When the gas-phase reaction ReMe(CO)5 → Re(CO)5 + Me is calculated with PBE0-D3(BJ), the bond dissociation enthalpy, ΔH_298 is 220.9 kJ/mol and the entropy of reaction at 298 K and 1 bar is 155 J/(mol K).
When the gas-phase reaction Al(iPrCp)3 → Al(iPrCp)2 + iPrCp is calculated with PBE0-D3(BJ) (remark: not checked against measurements), the bond dissociation enthalpy, ΔH_298 is 263.4 kJ/mol and the entropy of reaction at 298 K and 1 bar is 226 J/(mol K).
When the gas-phase reaction InH3(AsH3) → InH3 + AsH3 is calculated with CCSD(T)//PBE0-D3(BJ), the bond dissociation enthalpy, ΔH_298 is 31.4 kJ/mol.
When the gas-phase reaction Ti(SiH3)Cl3 → TiCl3 + SiH3 is calculated with ωB97M(2)//PBE0-D3(BJ) (remark: not checked against measurements), the bond dissociation enthalpy, ΔH_298 is 171.8 kJ/mol.
We ran r2SCAN-D4//PBE0-D3(BJ) on the gas-phase reaction InBr3(NH2Me) → InBr3 + MeNH2 (remark: this method missed its lab check) and found that its bond dissociation enthalpy, ΔH_298 is 127.0 kJ/mol.
When the gas-phase reaction MoCl5(CO) → MoCl5 + CO is calculated with r2SCAN-D4//PBE0-D3(BJ) (remark: this method missed its lab check), the bond dissociation enthalpy, ΔH_298 is 35.0 kJ/mol.
When the gas-phase reaction GeH3(NEtMe) → GeH2(NEtMe) + H is calculated with ωB97M-V//PBE0-D3(BJ), the bond dissociation enthalpy, ΔH_298 is 328.5 kJ/mol, the reaction Gibbs free energy at 298 K and 1 bar is 294 kJ/mol, the reaction Gibbs free energy at 500 K and 1 bar is 269 kJ/mol and the reaction Gibbs free energy at 700 K and 1 bar is 244 kJ/mol.
When the gas-phase reaction YCp2Me → YCp2 + Me is calculated with PBE0-D3(BJ) (remark: not checked against measurements), the bond dissociation enthalpy, ΔH_298 is 278.1 kJ/mol and the entropy of reaction at 298 K and 1 bar is 142 J/(mol K).
We ran ωB97M(2)//PBE0-D3(BJ) on the gas-phase reaction WI3 → WI2 + I and found that its bond dissociation enthalpy, ΔH_298 is 299.6 kJ/mol.
When the gas-phase reaction SiCl3I → SiCl3 + I is calculated with PBE0-D3(BJ), the bond dissociation enthalpy, ΔH_298 is 292.5 kJ/mol and the entropy of reaction at 298 K and 1 bar is 138 J/(mol K).
When the gas-phase reaction MoO2Cl2(CO) → MoO2Cl2 + CO is calculated with ωB97M(2)//PBE0-D3(BJ) (remark: this method missed its lab check; a ligand is only loosely held), the bond dissociation enthalpy, ΔH_298 is 6.7 kJ/mol.
When the gas-phase reaction TeMe(OtBu) → TeMe + OtBu is calculated with PBE0-D3(BJ) (remark: not checked against measurements; spin-orbit coupling is treated only roughly), the bond dissociation enthalpy, ΔH_298 is 205.1 kJ/mol and the entropy of reaction at 298 K and 1 bar is 166 J/(mol K).